Calculated properties

In$_{5}$AsP$_{4}$ (I$\bar{4}$, tetragonal), (312) facet / r²SCAN+rVV10 / γ$_{surf}$: 0.82 J m⁻²
Fe$_{5}$Al$_{2}$Si$_{6}$ (I$\bar{4}$, tetragonal) / r2SCAN / E$_{form}$: -0.17 eV atom⁻¹